V_O+H complex in a-InTaO with In:Ta = 5:1, Fermi level at the conduction band minimum (CBM), statistics over 6 possible electron trap sites
functional: hybrid DFT (HSE06)
remark: a learned potential made the glass; not checked against measurements; single trapped electrons weren't searched, and may be lower in hybrids
percentage of sites whose stable charge state is +1: 100 %